First-principles data

Formula	Space group	System	Theory	Remark	Result
tetragonal Sn1 Ti2 Zn1	I4/mmm	(100) slab, 6.0 Å slab	GGA-PBEsol	-	DOS within ~0.2 eV of E_F 1.047 states/eV per atom
hexagonal Ba1 Pt1 Zn1	P6̄m2	(112̄0) slab, 8.8 Å slab	HISS	doubtful	DOS within ~0.2 eV of E_F 0.399 states/eV per atom
tetragonal Ir2 Ni1	I4/mmm	-	WC	-	DOS within ~0.2 eV of E_F 1.275 states/eV per atom; mean carrier speed at the Fermi energy 4.068 10⁵ m/s
cobalt(III) selenide	-	(0001) surface slab, thickness: approx. 10 Å	rVV10	doubtful: the cells may differ in a second way, such as a distortion that only some of them made, so their differences needn't come from the stated change	DOS within ~0.2 eV of E_F 0.686 states/eV per atom
tetragonal Ag2 La1 Y3	P4/mmm	(110) slab, 10.1 Å slab	vdW-DF3-opt1	-	DOS within ~0.2 eV of E_F 1.171 states/eV per atom
Fe4Ir	-	(110) film, about 9 Å thick ({310} on the underlying cubic axes)	GAM	-	DOS within ~0.2 eV of E_F 0.742 states/eV per atom; spin polarisation of the electronic states near the Fermi level -54.48 %; highest spin moment of any atom 3.116 μB
LaYAgAl	F-43m	(110) surface, 7.8 Å film	HSE	doubtful	DOS within ~0.2 eV of E_F 0.481 states/eV per atom
Ca2CuO2Cl2	I4/mmm	(100) surface, 5.7 Å film	r²SCAN	-	DOS within ~0.2 eV of E_F 0.318 states/eV per atom
C1 Hf2 Zn1	-	(101̄0) surface slab, film thickness ~8 Å, plane indexed on the ordered lattice, In replacing the outermost Zn atoms	LDA	-	DOS within ~0.2 eV of E_F 0.643 states/eV per atom
tetragonal Co8 W1	I4/mmm	(001) slab, 5.2 Å slab	HSEsol	-	DOS within ~0.2 eV of E_F 0.349 states/eV per atom; spin polarisation of the electronic states near the Fermi level 30.84 %; highest spin moment of any atom 1.977 μB
tetragonal Ni1 Zn3 Zr4	P4/mmm	-	HSE	-	DOS within ~0.2 eV of E_F 0.665 states/eV per atom
orthorhombic NiGe	Pnma	(110) surface, 7.2 Å film	optB86b-vdW	-	DOS within ~0.2 eV of E_F 0.554 states/eV per atom
BaSr2Zn	P4/mmm	(110) surface, 11.2 Å film	GGA-PBEsol	-	DOS within ~0.2 eV of E_F 1.235 states/eV per atom
Y5PdAl4	P4/mmm	(110) surface, 10.0 Å film	HSE	-	DOS within ~0.2 eV of E_F 0.472 states/eV per atom
monoclinic In4 La3 Mg2	C2/m	(010) slab, 9.9 Å slab	HSE	-	DOS within ~0.2 eV of E_F 0.549 states/eV per atom
orthorhombic Ca1 Ga2 Ni1	Cmcm	(110) slab, 7.4 Å slab	GGA-PBEsol	doubtful	DOS within ~0.2 eV of E_F 0.459 states/eV per atom
orthorhombic Ge6 Ta2 Ti1	C222	(001) slab, 6.7 Å slab	r²SCAN	-	DOS within ~0.2 eV of E_F 0.765 states/eV per atom
Pd2AuSn4	C2/m	(110) surface, 11.2 Å film	vdW-DF-cx	-	DOS within ~0.2 eV of E_F 0.420 states/eV per atom
orthorhombic Mo4 Nb2 W1	Fmm2	(100) slab, 7.9 Å slab	r²SCAN	-	DOS within ~0.2 eV of E_F 0.839 states/eV per atom
rhombohedral Co1 Fe6	R3̄m	(0001) slab, 11.3 Å slab	BEEF-vdW	-	DOS within ~0.2 eV of E_F 0.913 states/eV per atom; spin polarisation of the electronic states near the Fermi level -2.83 %; highest spin moment of any atom 2.864 μB
tetragonal La1 Ni1 Rh1 Si2	P4/nmm	-	r²SCAN	-	DOS within ~0.2 eV of E_F 0.352 states/eV per atom
monoclinic Al2 In4 Sr3	C2/m	(010) slab, 7.3 Å slab	HSE	-	DOS within ~0.2 eV of E_F 0.542 states/eV per atom
tetragonal C1 Mo1 Ti1	I4₁md	(110) slab, 7.5 Å slab	LDA	-	DOS within ~0.2 eV of E_F 0.713 states/eV per atom
rhombohedral Pt1 Rh1	R3̄m	(101̄1) slab, 7.0 Å slab	r²SCAN	-	DOS within ~0.2 eV of E_F 1.726 states/eV per atom
MnP-type FeAs	Pnma	(001) surface, 5.9 Å film	BEEF-vdW	not the ground state	DOS within ~0.2 eV of E_F 1.009 states/eV per atom; spin polarisation of the electronic states near the Fermi level -37.37 %; highest spin moment of any atom 2.084 μB
tetragonal C4 Hf1 N1 Zr4	I4/mmm	(110) slab, 4.6 Å slab	HSE	-	DOS within ~0.2 eV of E_F 0.209 states/eV per atom
tetragonal ordered CuS₀.₅Te₀.₅	I4̄2d	-	WC	-	DOS within ~0.2 eV of E_F 0.688 states/eV per atom
orthorhombic Ge1 La5 Sn2	Pbam	(010) slab, 6.3 Å slab	GGA-PBEsol	-	DOS within ~0.2 eV of E_F 1.286 states/eV per atom
CeRuSn	C2/m	(010) surface, 4.8 Å film	GGA-PBEsol	-	DOS within ~0.2 eV of E_F 1.106 states/eV per atom
VNi3	-	(10-10) film, about 8 Å thick	BEEF-vdW	-	DOS within ~0.2 eV of E_F 0.744 states/eV per atom
orthorhombic Co1 Y3	Pnma	(100) slab, 6.9 Å slab	GGA-PBEsol	-	DOS within ~0.2 eV of E_F 0.960 states/eV per atom
La2AlSi	Amm2	(010) surface, 11.2 Å film	r²SCAN+SOC	-	DOS within ~0.2 eV of E_F 0.984 states/eV per atom